Simulation summary

## C12H10CoN6O6 (space group P21/c)
r2SCAN+rVV10 results
elastic stiffness C46: -1.7 GPa

## monoclinic Sc4Pt2Zn5 (space group P2/m, No. 10)
r²SCAN results
elastic stiffness C44: 35.9 GPa
elastic stiffness C55: 47.5 GPa
elastic stiffness C66: 7.2 GPa
elastic stiffness C15: -4.0 GPa
elastic stiffness C25: -0.3 GPa
elastic stiffness C35: 0.3 GPa